{"compound": "orthorhombic AgCl6K4Na", "space_group": "Cmmm, #65", "method": "GGA-PBE", "remark": "doubtful: the cell and its end members may not have kept one structure", "formation energy referenced to the I4/mmm phases of K2NaCl3 and K2AgCl3 [meV/atom]": -1.071}